formula  case  method  remark  shortest Zr-Ti bond length between adsorbate and surface [Å]
ZrCl₄ on clean Ti(0001)  coverage 0.84 per nm², intact  rev-vdW-DF2  the program warned about an electronic state; partly dissociated, with a bond stretched by over 18%; may include a change of the slab's magnetic state; at best metastable, as a reacted form is lower in r2SCAN+rVV10  2.52